First-principles data

[PBEsol on r²SCAN geometries] Nb (Im-3m), As on Nb's site at the coherent twin boundary on (112), after sliding sideways from the ideal structure (remark: not checked against measurements; the reference site may not be converged): E_seg at the site nearest the fault plane, negative for binding = -0.142 eV
[RPBE on r²SCAN geometries] Cu (Fm3̄m, no. 225), Cu-site In at the energy barrier top for 1/2[11̄0] shear on (110) (remark: not checked against measurements): E_seg at the site nearest the fault plane, negative for binding = -0.133 eV, E_seg at the most stable site near the fault, negative for binding = -0.133 eV
[r²SCAN (VASP)] InSb (F-43m), Be on In's site at the intrinsic stacking fault on (111), charge -1 (remark: not checked against measurements; uncertain by about 0.005 eV from the potential step across the fault): dopant segregation energy at the site closest to the fault plane, taken from the side of the polar fault with the lower dopant energy, negative values meaning segregation is favored = 0.058 eV, dopant segregation energy at the most favorable site near the fault, taken from the side of the polar fault with the lower dopant energy, negative values meaning segregation is favored = 0.020 eV
[r²SCAN] TiN (Fm3̄m, no. 225), Ti-site Zr at the energy barrier top for 1/2[11̄0] shear on (110) (remark: not checked against measurements): E_seg at the site nearest the fault plane, negative for binding = 0.035 eV, E_seg at the most stable site near the fault, negative for binding = -0.002 eV
[r²SCAN] Rh (Fm3̄m, no. 225), Os_Rh at the ISF on the (111) plane (remark: not checked against measurements): E_seg at the site nearest the fault plane, negative for binding = -0.067 eV
[r²SCAN] Mo (Im3̄m, no. 229), Mo-site Ge at the energy barrier top for 1/2[111̄] shear on (112) (remark: not checked against measurements): E_seg at the site nearest the fault plane, negative for binding = -0.866 eV
[r²SCAN (VASP)] SiC (P6₃mc, no. 186), Ge_C at a single Shockley stacking fault (1SSF) of type (3,1) on (0001), 4H polytype, Zhdanov symbol read towards the Si-terminated face, charge state q = 0 (remark: not checked against measurements): segregation energy at the site closest to the fault plane (relative to the bulk cubic site, negative if bound) = 0.009 eV, segregation energy at the most favorable site near the fault (relative to the bulk cubic site, negative if bound) = -0.006 eV
[PBEsol on r²SCAN geometries] AlN (P6₃mc, no. 186), substitutional Bi solute on the N site at the (0001) growth fault (I1), charge state 0 (remark: not checked against measurements): E_seg at the site nearest the fault plane, negative for binding = -0.310 eV
[HSE06 on r²SCAN geometries] CdS (P63mc), Fe on Cd's site at the I2 stacking fault on (0001), charge +1 (remark: not checked against measurements): dopant segregation energy at the site closest to the fault plane, taken from the side of the polar fault with the lower dopant energy, negative values meaning segregation is favored = 0.043 eV, dopant segregation energy at the most favorable site near the fault, taken from the side of the polar fault with the lower dopant energy, negative values meaning segregation is favored = 0.009 eV
[r²SCAN] InN (P63mc), interstitial He at the I2 stacking fault on (0001), charge 0 (remark: not checked against measurements): segregation energy at the lowest-energy site in the fault (negative = bound) = 0.384 eV, E_seg at the most stable site near the fault, negative for binding = -0.001 eV
[r²SCAN] Pt (Fm-3m), Mn on Pt's site at the intrinsic stacking fault on (111) (remark: not checked against measurements): E_seg at the site nearest the fault plane, negative for binding = 0.012 eV, E_seg at the most stable site near the fault, negative for binding = -0.054 eV
[r²SCAN] Au (Fm-3m), Ni on Au's site at the top of the slip by 1/6[11-2] on (111) (remark: not checked against measurements): E_seg at the site nearest the fault plane, negative for binding = 0.085 eV, E_seg at the most stable site near the fault, negative for binding = 0.005 eV, Δγ per 1% of sites (dilute random solution estimate) = 2.1 mJ/m²
[RPBE on r²SCAN geometries] AlRu (Pm3̄m, no. 221), W_Ru at the (110) APB, 1/2[11̄1] shift, after a sideways translation away from the ideal geometry (remark: not checked against measurements; the reference site may not be converged): E_seg at the site nearest the fault plane, negative for binding = -0.354 eV
[r²SCAN] AlAs (F4̄3m, no. 216), Si_As at the ISF on the (111) plane, charge state -1 (remark: not checked against measurements): dopant segregation energy at the site closest to the fault plane, taken from the side of the polar fault with the lower dopant energy, negative values meaning segregation is favored = 0.024 eV, dopant segregation energy at the most favorable site near the fault, taken from the side of the polar fault with the lower dopant energy, negative values meaning segregation is favored = -0.002 eV
[RPBE on rescaled rev-vdW-DF2 geometries] Ta in place of one Co atom 2.1 Å below the Al/Co-terminated CoAl(110) surface (remark: the same calculation in rev-vdW-DF2 missed its lab check on pure metals; reference state: run without spin, though it may be magnetic): ΔE_seg (this site minus the equivalent site at 4.1 Å depth) = -1.32 eV
[HSE06 on r²SCAN geometries] GaSb (F4̄3m, no. 216), Tl_Ga at the ISF on the (111) plane, charge state 0 (remark: not checked against measurements): E_seg at the site nearest the fault plane, negative for binding = -0.025 eV
[RPBE on rescaled rev-vdW-DF2 geometries] W in place of one N atom 0.8 Å below the N-terminated ε-TaN(10-11) surface, W moves off-site on relaxation (remark: the same calculation in rev-vdW-DF2 missed its lab check on pure metals; reference state: metastable, as a structure with a displaced host atom lies over 1 eV lower): ΔE_seg (this site minus the equivalent site at 4.8 Å depth) = -6.09 eV
[r²SCAN (VASP)] Al (Fm3̄m, no. 225), Os_Al at the ISF on the (111) plane (remark: not checked against measurements; the reference site may not be converged): E_seg at the site nearest the fault plane, negative for binding = 0.086 eV, E_seg at the most stable site near the fault, negative for binding = -0.088 eV
[PBEsol on r²SCAN geometries] Ag (Fm3̄m, no. 225), Ag-site Mn at the energy barrier top for 1/6[112̄] shear on (111) (remark: not checked against measurements): E_seg at the site nearest the fault plane, negative for binding = 0.021 eV, E_seg at the most stable site near the fault, negative for binding = 0.002 eV
[PBEsol on rescaled r²SCAN geometries (VASP)] Ge (Fd-3m), interstitial H at the coherent twin boundary on (111), charge +1 (remark: not checked against measurements): segregation energy at the lowest-energy site in the fault (negative = bound) = -0.102 eV
[HSE06 on r²SCAN geometries (VASP)] GaAs (F4̄3m, no. 216), interstitial Cu atom at a coherent twin interface on the (111) plane, ortho-twin, in the +1 charge state (remark: not checked against measurements; uncertain by about 0.005 eV from the potential step across the fault): minimum segregation energy over sites in the planar fault, for the side of the polar fault on which the defect has the lower energy, negative if bound to the fault = 0.039 eV
[r²SCAN] GaN (F-43m), Mn on Ga's site at the intrinsic stacking fault on (111), charge -1 (remark: not checked against measurements): dopant segregation energy at the site closest to the fault plane, taken from the side of the polar fault with the lower dopant energy, negative values meaning segregation is favored = 0.129 eV, dopant segregation energy at the most favorable site near the fault, taken from the side of the polar fault with the lower dopant energy, negative values meaning segregation is favored = -0.006 eV
[PBEsol on r²SCAN geometries] Ta (Im-3m), Cr on Ta's site at the top of the slip by 1/2[1-11] on (110) (remark: not checked against measurements; this method finds another magnetic state): E_seg at the site nearest the fault plane, negative for binding = 0.009 eV, E_seg at the most stable site near the fault, negative for binding = -0.024 eV
[r²SCAN] MoSi₂ (I4/mmm, no. 139), Mg substituting for Mo at the (110) stacking fault, displacement vector 1/4[11̄1] (remark: not checked against measurements): E_seg at the site nearest the fault plane, negative for binding = 0.225 eV, E_seg at the most stable site near the fault, negative for binding = -0.171 eV